We ran r²SCAN on tetragonal Cu4Hg8PdGa3S16 (space group I-4) and found that its crystal density is 6.33 g cm⁻³, its E_compound − E_competing phases is 56 meV/atom and its cohesive energy per atom is 2.85 eV per atom. We ran r²SCAN on RaIr2O6 (space group P-31m) and found that its crystal density is 8.33 g cm⁻³, its E_compound − E_competing phases is 0 meV/atom and its cohesive energy per atom is 5.02 eV per atom. When monoclinic (H3O)UVO6 (space group P21/c) is calculated with r²SCAN+rVV10, the crystal density is 4.92 g cm⁻³, the E_compound − E_competing phases is 12 meV/atom and the cohesive energy per atom is 5.36 eV per atom. We ran r²SCAN on Ti3ZnC2 (space group P63/mmc) and found that its crystal density is 5.14 g cm⁻³, its E_compound − E_competing phases is 30 meV/atom, its cohesive energy per atom is 5.89 eV per atom and its density of states at the Fermi level is 0.35 per eV per atom. We ran LDA on inverse spinel magnesium indium sulfide (space group Imma) and found that its crystal density is 4.25 g cm⁻³ and its E_compound − E_competing phases is -5 meV/atom. Experimentally, MgIn2S4 (spinel, Fd-3m) has a density of 4.132 g/cm³ (X-ray density). When monoclinic ordered Mg1.5Zn0.5Ag3 (space group P21/m) is calculated with r²SCAN, the crystal density is 7.53 g cm⁻³, the E_compound − E_competing phases is 15 meV/atom, the cohesive energy per atom is 2.52 eV per atom and the density of states at the Fermi level is 0.27 per eV per atom. We ran r²SCAN+rVV10 on trigonal Si3Te2Se (space group P-3m1) and found that its crystal density is 5.14 g cm⁻³, its E_compound − E_competing phases is 399 meV/atom, its cohesive energy per atom is 3.47 eV per atom and its density of states at the Fermi level is 0.12 per eV per atom. We ran r²SCAN on orthorhombic Ba3O2(SO4) (space group Cmc21) and found that its crystal density is 4.53 g cm⁻³ and its cohesive energy per atom is 5.14 eV per atom. When monoclinic Ni2Ge3O8 (space group C2/m) is calculated with r²SCAN+U, the crystal density is 5.79 g cm⁻³ and the E_compound − E_competing phases is 78 meV/atom. When tetragonal Sc3Ge2 (space group P4/mbm) is calculated with r²SCAN, the crystal density is 4.65 g cm⁻³, the E_compound − E_competing phases is 84 meV/atom, the cohesive energy per atom is 4.81 eV per atom and the density of states at the Fermi level is 0.86 per eV per atom. We ran r²SCAN+rVV10 on triclinic K2BaBr6 (space group P-1) and found that its crystal density is 3.80 g cm⁻³, its E_compound − E_competing phases is 41 meV/atom and its cohesive energy per atom is 3.15 eV per atom. We ran r²SCAN on rhombohedral NiPtO2 (space group R-3m) and found that its crystal density is 11.15 g cm⁻³, its E_compound − E_competing phases is -86 meV/atom, its cohesive energy per atom is 4.93 eV per atom and its density of states at the Fermi level is 0.41 per eV per atom.